Calculated properties

At the r²SCAN+rVV10 level, a surface W atom (bonded to 10 W, and to 2 C and Pt of the adsorbate; 0.1 Å above the adsorbate-free surface's top heavy atom) beside intact adsorbed Pt(MeCp)Me3 on uncovered (110) face of tungsten (0.88 nm⁻² coverage) (remark: partly dissociated, with a bond stretched by over 18%; at best metastable, as a reacted form is lower) shows a lower end of the W–W bond-length range of 2.75 angstrom, a W-W bond length (max) of 3.28 angstrom, a minimum W–C bond distance to the adsorbed species of 2.34 angstrom, a length of the longest tungsten–carbon bond to the adsorbed species of 2.53 angstrom and a distance from surface W to the bonded Pt atom of the adsorbate of 2.60 angstrom.

According to DFT (PBEsol), the band of the bend of OH bonded to two Zn (mixed with the bend of OH bonded to Ga; the higher in wavenumber of 2 such; one mode per cell) at the reacting site before the step O-H* + O-SiH3* → (O)2SiH2* + H2 (earlier: SiH3(NiPr2) binds at O-H and loses NiPr2 as HNiPr2) on a-InGaZnO$_4$ surface at a coverage of 6.9 OH/nm² (supercell cross-section 1.2 nm²) (remark: such values missed their lab check in r2SCAN+rVV10; one small patch, and a learned potential made the glass) has a vibrational frequency in the harmonic approximation of 898 cm-1.